Computed values

cubic Cu1 Hf1 Ru1 Sc1 (F4̄3m, No. 216) by DFT-PBEsol => second-order elastic constant C44 66.49 GPa, Drude ħω_p (rms average over x, y and z) 4.707 eV, ρ0λ averaged over transport directions 11.11 10⁻¹⁶ Ω m², Poisson's ratio (Hill) 0.349, longitudinal wave speed cL in a polycrystal 4.726 km s⁻¹, shear sound speed (polycrystalline) 2.276 km s⁻¹
tetragonal Au2 Rh1 Y1 (P4/mmm, No. 123) by PET-OMAD-S (machine-learned potential) => second-order elastic constant C44 79.53 GPa, Poisson's ratio (Hill) 0.324, longitudinal wave speed cL in a polycrystal 4.033 km s⁻¹, shear sound speed (polycrystalline) 2.059 km s⁻¹, Debye temperature from elastic constants 264.5 K